{"formula": "complex of F with a Si dangling bond (three Si neighbors) in the vicinity of the Si(001)/SiO2 interface", "case": "0.8 Å on the silicon side of interface no. 2", "xc": "HSE06 hybrid DFT", "remark": "one site in one model; shallow levels aren't counted; a lower structure may be missing", "thermodynamically stable charge state across the entire band gap of Si [e]": 0.00}